DFT results

Crystal & Case & Functional & Remark & Electron affinity (EA) [eV] \\
\hline
PbO & 2D slab & PBE+D3(BJ) & - & 2.0 \\
TaRhS4 & sheet & r2SCAN+SOC & - & 5.5 \\
Bi$_2$Te$_3$ & 2D slab, +1% uniaxial strain along a shortest lattice vector & PBEsol & - & 4.5 \\
Y2Se2Te & sheet & HSE06 & doubtful & 4.6 \\
NaNbCl$_6$ & 2D slab & PBE & - & 5.3 \\
ordered ZrPCl$_{0.5}$Br$_{0.5}$ & 2D slab & AM05 & doubtful & 3.9 \\
HfSSe & 2D slab & r2SCAN & doubtful & 5.0 \\
CdF2 & sheet, +3% biaxial strain in its plane & r2SCAN & - & 4.4 \\
BiSbSe3 & sheet, +4.8% biaxial strain in its plane & PBEsol & - & 5.7 \\
Al3 S1 Se1 Te1 & two-dimensional (2D) nanosheet & r2SCAN & - & 3.8 \\
ordered In$_{0.5}$Ga$_{0.5}$S & 2D slab, +1.5% biaxial strain in its plane & PBEsol & doubtful & 4.7 \\
YOCl & 2D slab, on the lattice of BiOCl & HSE06@PBE & - & 1.9 \\
CaCl$_2$ & 2D slab & HSE06 & - & 1.8 \\
ZrSe$_2$ & 2D slab & AM05 & - & 5.1 \\
WMo$_2$S$_6$ & 2D slab, +1.6% biaxial strain in its plane & rev-vdW-DF2 & - & 4.4 \\
WS$_2$ & 2D slab & PBEsol & - & 3.8 \\